{"formula": "Ta", "sg": "Im-3m", "case": "in uniaxial strain normal to (110), lateral lattice held", "xc": "r²SCAN", "remark": "past the first instability in r2SCAN", "lowest phonon frequency at 9% tensile strain (small-supercell wavevectors, translational modes excluded, negative if imaginary) [THz]": -0.52, "lowest phonon frequency at 12% tensile strain (small-supercell wavevectors, translational modes excluded, negative if imaginary) [THz]": -1.01, "lowest phonon frequency at 18% tensile strain (small-supercell wavevectors, translational modes excluded, negative if imaginary) [THz]": -1.47, "lowest phonon frequency at 27% tensile strain (small-supercell wavevectors, translational modes excluded, negative if imaginary) [THz]": -1.65}